Crystal	Symmetry	Method	Calculated electronic band gap [eV]
orthorhombic KLiPuSe3	Cmcm, no. 63	HSE	1.03
orthorhombic ClGdH2O2	Pnma, no. 62	HSE	6.12
monoclinic AsBr5Ca4	C2/m, no. 12	HSE	2.66
Sr4RhO6	R-3c	HSE	1.47